| Formula | System | Theory | Remark | Result |
|---|---|---|---|---|
| unsupported (001) nanosheet comprising 4 cationic layers of m-HfO2 (P21/c) | in-plane cell optimized, areas taken as A_0 (as cut), no surface passivation | HSE06 on r²SCAN+rVV10 geometries | not checked against measurements; the film left that phase as it relaxed, and what it became depends on the search; the k-mesh can miss a band edge | two-surface average ionization energy (IE) 9.29 eV; E_ea averaged over the two sides 2.93 eV; computed energy band gap (counting any surface states) 6.36 eV |
| free-standing (001) slab of polar orthorhombic (Pca21) Hf0.5Zr0.5O2 with 6 cation layers | polar axis c, Hf and Zr in alternate planes, at -3% biaxial strain, with 1 × (OH⁻ added on the positive face and H⁺ added on the negative face) per 25 Å² cell | r²SCAN+rVV10 | not checked against measurements; sensitive to the arrangement of H; the k-mesh can miss a band edge | ionization energy (IE) of the surface toward which the polarization points 6.02 eV; ionisation energy at the polarisation's negative face 6.65 eV; electron affinity χ of the positively poled surface 2.81 eV; EA (negative polar face) 3.44 eV; computed energy band gap (counting any surface states) 3.21 eV |
| a free-standing (001) film of 6 cation layers cut from monoclinic (P21/c) ZrO2 | bare | one-shot HSE06 on r²SCAN+rVV10 orbitals and geometries | this method missed its lab check; the k-mesh can miss a band edge | IE from the bulk valence band edge (two-face mean) 8.35 eV |